- one H2 molecule on free-standing monolayer 1H-MoS2 with two S vacancies, one in each face and as close as they can be: rev-vdW-DF2 on r²SCAN+rVV10 geometries (remark: r2SCAN+rVV10 missed its lab check on the few such cases measured; the gas bonds to the opening on its way, and may stay there; the molecule splits and forms again on the way; the molecule can also react with the sheet; partly strain, at r2SCAN+rVV10's lattice constant) energy relative to the free gas (at the transition state for passing through) 0.88 eV, barrier to pass through the sheet from its physisorption well 0.95 eV
- gaseous AlH3(NMe3), name: trihydrido(trimethylamine)aluminium: CCSD(T)//ωB97X-D3(BJ) (remark: not checked against measurements) vertical ionization energy 9.89 eV, adiabatic ionization energy 8.69 eV